Calculated properties

Q: What does HSE06 give for a substitutional tungsten atom in silicon (Si) (charge 0, spin 1, about Td symmetry, nucleus: Si with 4 Si at 2.36 Å, 4.53 Å from the atom with the most spin, mean of 12 alike) (remark: the isotropic part lacks core polarization)?
A: The smallest-magnitude principal value of the ²⁹Si hyperfine tensor is 0.62 MHz, the ²⁹Si principal hyperfine coupling constant (intermediate in magnitude) is 1.01 MHz and the ²⁹Si principal hyperfine coupling constant of largest magnitude is 1.19 MHz.

Q: What does RPBE on r2SCAN+rVV10 geometries give for single Ir atom on freestanding pristine monolayer GaSe (remark: the same calculation in r2SCAN+rVV10 missed its lab check)?
A: The binding energy at the global-minimum site with respect to the free atom, positive if bound is 4.86 eV.

Q: What does r2SCAN give for a chromium-on-silicon substitution in α-quartz silica (net spin 2 μB at charge 0 and 3 μB at charge -1) (remark: this method missed its lab check)?
A: The trap level Et − Ev (0/1−) is 4.18 eV and the trap depth Ec − Et (0/1−) is 2.42 eV.

Q: What does r2SCAN+rVV10 give for rock salt Al0.75Sc0.25N with Ca on 6.25% of the cation sites and compensating vacancies on 2.08% of the N sites (stress-free, one quasi-random Al33Sc12Ca3N47 cell)?
A: The cell volume normalised by the number of cation sites is 18.92 Å^3.

Task: estimate the DD-PBE0 on HSE06 geometries result for a zinc vacancy adjacent to a magnesium-on-zinc substitution in zinc oxide (ZnO) (charge -1, spin 1/2, about Cs symmetry, nucleus: O with 3 Zn at 2.00 to 2.01 Å, with the most spin).
Answer: ¹⁷O A_iso -53.0 MHz, axial component of the ¹⁷O hyperfine tensor, (A∥ − A_iso)/2 -123 MHz, quadrupolar coupling constant χ of oxygen-17 -12.7 MHz and atomic spin population (Voronoi partitioning) 0.836 electrons

Q: What does ωB97M-V/SMD//B3LYP-D4 with no outer waters give for the uncharged aqueous species [Ba(C2H6O7P2)(H2O)6] (distorted capped square antiprismatic, singlet, ligand bound by 1 alcohol OH and 2 phosphoryl O, protonated at coordinated alcohol O and phosphoryl O ×2; ligand, in any protonation state: 1-hydroxyethane-1,1-diphosphonate)?
A: The IAO-derived charge on the barium atom is 1.82 e, the intrinsic atomic orbital charge on the 1-hydroxyethane-1,1-diphosphonate ligand is -1.81 e, the mean IAO partial charge on the H₂O ligands is 0.00 e and the intrinsic atomic orbital (IAO) charge of the most positive hydrogen is 0.429 e.

Q: What does DD-RSH-CAM give for an iodine-on-silicon substitution in B20 ruthenium monosilicide (remark: a charge may not be stable; a further charge may be stable; this method missed its lab check)?
A: The q_max (stable charge states) is 3 e.

Task: estimate the a collision-limit estimate on ωB97M(2)//PBE0-D3(BJ) result for the gas-phase reaction NbCl5(SMe2) → NbCl5 + Me2S (remark: not checked against measurements).
Answer: log₁₀ of the upper-bound high-pressure-limit rate coefficient in s⁻¹ at 200 °C 8.5, log₁₀ of the upper-bound high-pressure-limit rate coefficient in s⁻¹ at 300 °C 10.1 and log₁₀ of the upper-bound high-pressure-limit rate coefficient in s⁻¹ at 400 °C 11.3